DFT results

Task: estimate the BEEF-vdW result for a (101)-oriented surface of Au1 Ba1 Sc1 (P4/nmm) (12.1 Å film) (remark: doubtful: it includes the strain energy of another functional's geometry).
Answer: E_surf 0.7 J m-2

Task: estimate the SCAN+rVV10 result for Mo1 Ti4 (I4/m).
Answer: calculated bandgap 0.0 eV

Task: estimate the DFT (PBEsol) result for Cd2Al8Sb2AsP5Se2 (Pm).
Answer: ΔE_f -0.4 eV atom⁻¹

Task: estimate the r2SCAN meta-GGA result for the (001) surface of Co2Ni (I41/amd) (5.2 Å film) (remark: doubtful: it includes the strain energy of another functional's geometry).
Answer: E_surf 2.4 J m-2

Q: What does r2SCAN+SOC give for a (11-20)-oriented surface of Hf2 In1 N1 (R3m) (9.6 Å film) (remark: doubtful: it includes the strain energy of another functional's geometry)?
A: The E_surf is 1.8 J m-2.

Task: estimate the rev-vdW-DF2 result for Ag1 Pt3 (I4/mmm).
Answer: electronic density of states near the Fermi level (within about 0.4 eV) 1.107 states/eV per atom

Task: estimate the BEEF-vdW result for a tantalum-for-hafnium substitution (TaHf) in Hf1 Si1 W1 (Pnma) (1 in 8).
Answer: electronic density of states near the Fermi level (within about 0.4 eV) 0.437 states/eV per atom

Q: What does r2SCAN meta-GGA give for La2 Li1 Nb1 O6 (P21/c) (remark: doubtful)?
A: The hole effective mass m_h* harmonically averaged over directions is 2.431 m_0.